[r2SCAN-D4/SMD//B3LYP-D4] the aqueous cleavage of the Sn-N bond of SnF3-NHSn(OH)3 (a cluster model of the oxidised surface of a nitride of Sn) by HF2⁻, 3 further explicit waters, etchant at 1 mol/L, a path on which the metal first binds the new group (remark: this method missed its lab check; includes the metal's uptake of water; the metal may hold too few waters; forms with a further bridge, which can be much lower, were left out): reactant-complex free energy at 25 °C, referenced to the free reactants = -179.8 kJ mol⁻¹, G(TS1) − G(separated reactants) for Sn–F bond formation with H transfer at 25 °C = -150.2 kJ mol⁻¹, relative Gibbs energy of intermediate 1 (bond intact, new group other than H2O on the metal center, 25 °C, separated reactants = 0) = -228.7 kJ mol⁻¹, Gibbs energy of the second transition state relative to the separated reactants (Sn-F forms, Sn-O breaks and H transfer, 25 °C) = -163.0 kJ/mol, Gibbs energy of the 2nd intermediate with respect to the infinitely separated reactants at 25 °C (bond retained, new group other than water coordinated to the metal) = -248.3 kJ mol⁻¹, Gibbs energy of the third transition state relative to the separated reactants (Sn-O forms, Sn-N breaks and H transfer, 25 °C) = -137.9 kJ/mol
[ωB97M-V/C-PCM//B3LYP-D4] cleavage of the Si–O bond in the Hf silicate model cluster SiF3-OHf(OH)3 by aqueous HF, 3 additional explicit water molecules, 1 M etchant, associative mechanism (remark: this method missed its lab check; includes the metal's uptake of water; the metal may hold too few waters; forms with a further bridge, which can be much lower, were left out): reactant-complex free energy at 25 °C, referenced to the free reactants = -72.5 kJ mol⁻¹, first transition-state free energy referenced to the reactants at infinite separation (silicon–fluorine bond formation, 25 °C) = -60.9 kJ mol⁻¹, ΔG of the first intermediate (adduct) vs. separated reactants at 25 °C = -80.6 kJ mol⁻¹, Gibbs free energy of TS2 (2 H transfers) relative to the separated reactants at 25 °C = -43.0 kJ mol⁻¹, free energy of intermediate 2 (an adduct) with respect to the isolated reactants at 25 °C = -57.5 kJ mol⁻¹, relative Gibbs energy of the third transition state (Si-O bond formation, 25 °C, separated reactants = 0) = -49.6 kJ mol⁻¹
[ωB97M-V/SMD//B3LYP-D4] Si-H bond oxidation by HO2⁻ in water (Si cluster model Si(SiH3)3-H), multistep oxidation in 1 M etchant with 4 extra explicit solvent waters (remark: this method missed its lab check): reactant-complex free energy at 25 °C, referenced to the free reactants = 26.2 kJ mol⁻¹, first transition-state free energy referenced to the reactants at infinite separation (silicon–oxygen bond formation, 25 °C) = 34.8 kJ mol⁻¹, free energy of the adduct intermediate relative to the isolated reactants at 25 °C = 23.6 kJ mol⁻¹, product-complex free energy at 25 °C, referenced to the free reactants = -402.3 kJ mol⁻¹
[LC-ωPBE-D3(BJ)/SMD//B3LYP-D4] the aqueous cleavage of the B-O bond of B(OH)2-OSi(OH)3 (a cluster model of borosilicate glass) by F⁻, 4 further explicit waters, etchant at 1 mol/L, associative path (remark: this method missed its lab check): reactant-complex free energy at 25 °C, referenced to the free reactants = 10.4 kJ mol⁻¹, first transition-state free energy referenced to the reactants at infinite separation (boron–fluorine bond formation, 25 °C) = 23.7 kJ mol⁻¹, free energy of the adduct intermediate relative to the isolated reactants at 25 °C = -8.0 kJ mol⁻¹, G(TS2) − G(separated reactants) for the B–O bond-breaking step at 25 °C = 61.3 kJ mol⁻¹, product-complex free energy at 25 °C, referenced to the free reactants = 3.4 kJ mol⁻¹
[LC-ωPBE-D3(BJ)/SMD//B3LYP-D4] the aqueous cleavage of the Si-O bond of SiH2(GeH3)-OH (a cluster model of SiGe) by HF2⁻, 3 further explicit waters, etchant at 1 mol/L, associative path (remark: this method missed its lab check): reactant-complex free energy at 25 °C, referenced to the free reactants = 22.9 kJ mol⁻¹, ΔG of the first intermediate (adduct) vs. separated reactants at 25 °C = 35.0 kJ mol⁻¹, Gibbs free energy of TS2 (2 H transfers) relative to the separated reactants at 25 °C = 41.3 kJ mol⁻¹, free energy of intermediate 2 (an adduct) with respect to the isolated reactants at 25 °C = 19.8 kJ mol⁻¹, product-complex free energy at 25 °C, referenced to the free reactants = 0.3 kJ mol⁻¹